| formula | system | theory | remark | z coordinate relative to the highest non-hydrogen atom of the slab without adsorbate [Å] |
|---|---|---|---|---|
| pristine MgO(100) | C atom (in C4F5; bonded to 2 C and F; C-C 1.37 to 1.40 Å, C-F 1.42 Å) of reacted hexafluorobutadiene (split into C4F5 (on Mg and O) and F (on Mg)), coverage 0.71 per nm² | r2SCAN+rVV10 | other products may be lower | 2.8 |
| clean, distorted cubic TaN(100) surface | Cl atom (bonded to Si, and to Ta of the surface; Cl-Si 2.50 Å, Cl-surface Ta 2.52 Å; one of 3 alike) of intact adsorbed Si2Cl6, coverage 0.65 per nm² | r2SCAN+rVV10 | the thin slab distorts; the surface is metastable, as it has a lower form; partly dissociated, with a bond stretched by over 18% | 1.9 |
| Ru(0001), with a quarter layer of O in hcp hollows (2×2) | C atom (in C8H20N2Si; bonded to N and 3 C; C-N 1.47 Å, C-C 1.53 Å) of reacted SiH2(NHtBu)2 (split into C8H20N2Si (on O and Ru) and 2 × H (on Ru)), coverage 0.57 per nm² | r2SCAN+rVV10 | other products may be lower | 3.2 |
| pristine Cu(111) | C atom (in C11H10Co2O5; bonded to O and Co, and to Cu of the surface; C-O 1.16 Å, C-Co 1.76 Å, C-surface Cu 2.19 Å; one of 2 alike) of the adsorbed product of the step CCTBA → CO* + C11H10Co2O5* (CCTBA dissociates at its Co-C bond), coverage 1.14 per nm² | r2SCAN+rVV10 | the product may have lower forms | 2.3 |
| Cl-capped Si(111) with Cl bonded 1:1 to the top-layer Si atoms | F atom (bonded to Si of the surface; F-surface Si 1.60 Å) of reacted F2 (split into 2 × F (on Si)), coverage 0.87 per nm² | r2SCAN+rVV10 | other products may be lower | 0.3 |